We ran MACE-MPA-0 (machine-learned potential) on ZnCd4S3Se2 (space group Immm) (remark: doubtful: the cell and its end members may not have kept one structure) and found that its formation energy referenced to the Immm phases of Cd5S3Se2 and Zn5S3Se2 is 19.68 meV atom⁻¹.